Computed values

When tetragonal niobium phosphide (space group I41md) (uniaxially strained by +2% along [001]) is calculated with PBEsol, the average transverse strain is -0.519 %. We ran PET-OMat-S (machine-learned potential) on SnVGe2 (space group P-4m2) and found that its softest optical mode frequency at q = 0 (negative if unstable) is -31.65 cm-1. We ran PBEsol on tetragonal Pb4Pt (space group P4/nbm) (at p = 6 GPa) (remark: doubtful: the k-mesh, or the interpolation on it, may be too coarse) and found that its electronic density of states near the Fermi level (within about 0.2 eV) is 0.465 states/eV per atom. We ran PET-OMAD-S (machine-learned potential) on Y3InN4 (space group I4/mmm) and found that its bulk modulus is 156 GPa. We ran vdW-DF-C09 on trigonal Al2GaIn3N6 (space group P3m1) and found that its me* is 0.11 m₀. We ran PBE on cubic AlBi3N4 (space group P-43m) (keeping the Y3AlN4 lattice) and found that its electronic density of states near the Fermi level (within about 0.2 eV) is 0.408 states/eV per atom. We ran GFN1-xTB (tight binding) on CoNi2Si6 (space group P-3m1) (-2.4% uniaxial strain along [0001]) and found that its E(ε) − E(0) is 3.665 meV/atom and its uniaxial stress σ (positive in tension) is -3.232 GPa. We ran LDA on trigonal Al2GaB3P6 (space group P3m1) and found that its theoretical minimum direct energy gap is 0.782 eV. When tetragonal Th2SbPTe2 (space group P-4m2) is calculated with SevenNet-0 (machine-learned potential) (remark: without LO-TO splitting), the highest-frequency Γ mode without LO–TO splitting is 211 cm-1. We ran HSE06 on trigonal ZrHf2Se6 (space group P-3m1) and found that its theoretical bandgap energy is 0.76 eV. When trigonal Ba2SiVS6 (space group P-3m1) is calculated with PBE, the electronic density of states near the Fermi level (within about 0.2 eV) is 0.363 states/eV per atom, the spin polarization ratio near the Fermi energy is 97.67 % and the largest local magnetic moment (spin contribution) is 1.233 μ_B. We ran HSE06@PBE on an ultrathin sheet of InTeI and found that its theoretical minimum direct energy gap is 2.739 eV.